Q: What does r²SCAN give for BaPd2Cu3 intermetallic in P6/mmm?
A: The electronic density of states near the Fermi level (within about 0.2 eV) is 0.273 states/eV per atom, the ħω_p (directional average) is 4.778 eV, the ωp (basal plane) is 4.728 eV, the Drude plasma frequency for light polarized along c is 4.877 eV, the directionally averaged resistivity–mean free path product is 16.24 10⁻¹⁶ Ω m² and the product of resistivity and electron mean free path in the ab plane is 15.96 10⁻¹⁶ Ω m².

Task: estimate the HSE result for the lanthanum tin selenide La4SnSe3 in I4/mmm.
Answer: electronic density of states near the Fermi level (within about 0.2 eV) 0.345 states/eV per atom, Hill shear modulus 36.67 GPa, VRH Young's modulus 92.57 GPa, single-crystal elastic constant C11 158.6 GPa, single-crystal elastic constant C12 17.02 GPa and single-crystal elastic constant C13 17.75 GPa

Task: estimate the LAK result for NiSiGe in F-43m (on the lattice of NiAlGe).
Answer: electronic density of states near the Fermi level (within about 0.2 eV) 0.315 states/eV per atom, Fermi velocity averaged over the Fermi surface 7.673 10⁵ m/s and largest local spin magnetic moment μ_spin 0.000 Bohr magnetons

Q: What does LDA (VWN) give for Cr2Co intermetallic in Fd-3m?
A: The electronic density of states near the Fermi level (within about 0.2 eV) is 1.091 states/eV per atom.

Q: What does r2SCAN+SOC give for Li2PdAl intermetallic in F-43m (with the lattice vectors of Li2AgAl)?
A: The electronic density of states near the Fermi level (within about 0.2 eV) is 0.377 states/eV per atom and the Fermi velocity averaged over the Fermi surface is 8.570 10⁵ m/s.

Q: What does r²SCAN give for W2V2CN3 in Pm?
A: The electronic density of states near the Fermi level (within about 0.2 eV) is 0.379 states/eV per atom.

Task: estimate the GGA-PBEsol result for NiSi in Fm-3m.
Answer: electronic density of states near the Fermi level (within about 0.2 eV) 0.571 states/eV per atom, Fermi velocity averaged over the Fermi surface 8.111 10⁵ m/s and relative total energy (Pnma phase taken as zero) 560.3 meV per atom

Task: estimate the MS2 result for TeN2 in Fd-3m.
Answer: electronic density of states near the Fermi level (within about 0.2 eV) 0.412 states/eV per atom

Task: estimate the LDA result for AuSnIn2 in Pm.
Answer: electronic density of states near the Fermi level (within about 0.2 eV) 0.378 states/eV per atom and Fermi velocity averaged over the Fermi surface 9.103 10⁵ m/s

Task: estimate the N12 result for Sn5Ge4Si in Imm2 (under +2.25% shear between [001] and [100]).
Answer: electronic density of states near the Fermi level (within about 0.2 eV) 0.092 states/eV per atom, strain-induced change in total energy 1.630 meV per atom and shear stress σs 0.821 GPa

Q: What does HSE give for the yttrium titanium nitride YTiN2 in R-3m?
A: The electronic density of states near the Fermi level (within about 0.2 eV) is 0.249 states/eV per atom and the Fermi velocity averaged over the Fermi surface is 7.331 10⁵ m/s.

Q: What does HSE give for RuPt2 intermetallic in Immm?
A: The electronic density of states near the Fermi level (within about 0.2 eV) is 1.074 states/eV per atom and the Fermi velocity averaged over the Fermi surface is 4.098 10⁵ m/s.

Q: What does rev-vdW-DF2 give for Ba5In intermetallic in P4/mmm (biaxial ε∥ = -2.4%, (100) plane)?
A: The electronic density of states near the Fermi level (within about 0.2 eV) is 1.499 states/eV per atom.

Q: What does vdW-DF3-opt1 give for AgZnGa6 intermetallic in P4/mmm (with the lattice vectors of MgZnGa6)?
A: The electronic density of states near the Fermi level (within about 0.2 eV) is 0.370 states/eV per atom.

Task: estimate the MS1 result for In3GaNAs3 in R3m.
Answer: electronic density of states near the Fermi level (within about 0.2 eV) 0.118 states/eV per atom

Task: estimate the HSE result for Cd8Al intermetallic in I4/mmm.
Answer: electronic density of states near the Fermi level (within about 0.2 eV) 0.297 states/eV per atom

Q: What does LDA give for the zirconium titanium germanide ZrTi3Ge2 in I4mm?
A: The electronic density of states near the Fermi level (within about 0.2 eV) is 0.875 states/eV per atom.

Q: What does BLYP give for Sc2AgGa3 in Pmm2 (at 12 GPa)?
A: The electronic density of states near the Fermi level (within about 0.2 eV) is 0.568 states/eV per atom.

Q: What does GGA-PBEsol give for NbCu intermetallic in Pmmn?
A: The electronic density of states near the Fermi level (within about 0.2 eV) is 0.616 states/eV per atom, the Fermi velocity averaged over the Fermi surface is 3.647 10⁵ m/s, the Hill shear modulus is 50.38 GPa, the VRH Young's modulus is 137.9 GPa, the ħω_p (directional average) is 4.355 eV and the directionally averaged resistivity–mean free path product is 11.76 10⁻¹⁶ Ω m².

Q: What does HSE06+D3(BJ) give for 1T-VSe2 in P-3m1 (-1% uniaxial strain along [0001])?
A: The electronic density of states near the Fermi level (within about 0.2 eV) is 0.200 states/eV per atom, the spin polarization near the Fermi level is 78.79 %, the largest local spin magnetic moment μ_spin is 1.284 Bohr magnetons, the strain-induced change in total energy is 0.280 meV per atom and the uniaxial stress σ (positive in tension) is -0.496 GPa.

Q: What does HISS give for Ti4InGeN2 in P-6m2?
A: The electronic density of states near the Fermi level (within about 0.2 eV) is 0.378 states/eV per atom.

Task: estimate the r2SCAN+rVV10 result for BaNiSi2 in R3m.
Answer: electronic density of states near the Fermi level (within about 0.2 eV) 0.381 states/eV per atom and Fermi velocity averaged over the Fermi surface 4.357 10⁵ m/s

Q: What does MS-PBEl give for HfTiAl2 intermetallic in P4/mmm?
A: The electronic density of states near the Fermi level (within about 0.2 eV) is 0.750 states/eV per atom and the Fermi velocity averaged over the Fermi surface is 4.399 10⁵ m/s.

Q: What does HSE give for ScHf2Cu3 intermetallic in P4/mmm (with the lattice vectors of ScHf2Rh3)?
A: The electronic density of states near the Fermi level (within about 0.2 eV) is 0.752 states/eV per atom.